First-principles data

Calculations on HfVGa (space group I4/mmm, No. 139) with PBEsol yield a density of 10.14 g/cm3 and a total density of states (TDOS) at EF of 0.84 per eV per atom. With r²SCAN+rVV10, we obtain for ZnAlPSe (space group Pmn2₁, No. 31) a density of 3.94 g/cm3, a ΔE vs. competing phases of 5 meV per atom and a crystal binding energy relative to isolated atoms of 3.69 eV per atom. Calculations on NaNi₄As₃ (space group P4/mmm, No. 123) with r2SCAN yield a density of 6.74 g/cm3, a ΔE vs. competing phases of 40 meV per atom, a crystal binding energy relative to isolated atoms of 3.86 eV per atom and a total density of states (TDOS) at EF of 0.59 per eV per atom. With r2SCAN, we obtain for InB3O6 (space group Ibam) a density of 4.37 g/cm3, a ΔE vs. competing phases of 95 meV per atom and a crystal binding energy relative to isolated atoms of 6.09 eV per atom. With r2SCAN, we obtain for Zr₁₆PdAs₁₅ (space group Im3̄m, No. 229) a density of 6.87 g/cm3, a ΔE vs. competing phases of 64 meV per atom, a crystal binding energy relative to isolated atoms of 5.55 eV per atom and a total density of states (TDOS) at EF of 0.43 per eV per atom. Calculations on Sc₈MgC₅ (space group C2/m, No. 12) with r2SCAN yield a density of 3.10 g/cm3, a ΔE vs. competing phases of -12 meV per atom, a crystal binding energy relative to isolated atoms of 5.73 eV per atom and a total density of states (TDOS) at EF of 0.31 per eV per atom. With r2SCAN, we obtain for MgIrB (space group P6₂22, No. 180) a density of 9.99 g/cm3, a ΔE vs. competing phases of -1 meV per atom, a crystal binding energy relative to isolated atoms of 5.50 eV per atom and a total density of states (TDOS) at EF of 0.24 per eV per atom. With r2SCAN, we obtain for PrPdPb (space group P-62m) a density of 10.29 g/cm3, a ΔE vs. competing phases of -71 meV per atom and a total density of states (TDOS) at EF of 0.37 per eV per atom.